| Compound | Symmetry | System | Theory | Remark | Electric quadrupole coupling constant of strontium-87 [MHz] | Spin-up minus spin-down electron count in the atom's Voronoi cell [electrons] |
|---|---|---|---|---|---|---|
| tetragonal STO | #140 | V_O–V_Ti complex, charge -1, spin 1/2, on the O site with 4 Sr and 2 Ti at a mean 2.49 Å, about C1 symmetry, nucleus: Sr with 12 O at 2.64 to 3.02 Å, 3.02 Å from the atom with the most spin | PBEsol on HSE06 geometries | this charge is never the stable one; some of the distortion may be the host's own | 21.7 | 0.000 |